{"compound": "germanium(II) bromide (GeBr2)", "space_group": "P42/mnm, #136", "system": "(101) slab", "method": "r2SCAN meta-GGA", "surface energy per unit area [J m-2]": 0.01}
{"compound": "Ga3AsS3", "space_group": "R3m", "method": "r2SCAN+rVV10", "incompressibility [GPa]": 60}